Calculated properties

Crystal	Symmetry	Theory	Result
CsCl-type ZnNd	-	PBEsol, fully quasi-harmonic	direction-averaged CLTE (PBEsol, full QHA, T = 300 K) 14.2 ppm/K
Ga3Nb	I4/mmm	PBEsol	direction-averaged CLTE (PBEsol, full QHA, T = 300 K) 12.0 ppm/K; fraction of the positive thermal expansion canceled by negative-Grüneisen modes at 300 K (PBEsol) 0.0 %; bulk modulus at 0 K times the square of the mean linear thermal expansion coefficient at 300 K (PBEsol) 17.1 J/(m³ K²)
Al3Ge5Si2As2	P-4m2	PBEsol	direction-averaged CLTE (PBEsol, full QHA, T = 300 K) 4.3 ppm/K; fraction of the positive thermal expansion canceled by negative-Grüneisen modes at 300 K (PBEsol) 34 %
Re4NdSi2	Cmmm	PBEsol, fully quasi-harmonic	direction-averaged CLTE (PBEsol, full QHA, T = 300 K) 5.9 ppm/K
NiScC2	P4/nmm	PBEsol, fully quasi-harmonic	direction-averaged CLTE (PBEsol, full QHA, T = 300 K) 9.4 ppm/K
AlYGe	Cmcm	PBEsol, fully quasi-harmonic	direction-averaged CLTE (PBEsol, full QHA, T = 300 K) 13.2 ppm/K
BeOsGe	I4mm	PBEsol	direction-averaged CLTE (PBEsol, full QHA, T = 300 K) 7.9 ppm/K; fraction of the positive thermal expansion canceled by negative-Grüneisen modes at 300 K (PBEsol) 0.0 %
antifluorite Rh2As	-	PBEsol	direction-averaged CLTE (PBEsol, full QHA, T = 300 K) 8.2 ppm/K; fraction of the positive thermal expansion canceled by negative-Grüneisen modes at 300 K (PBEsol) 0.0 %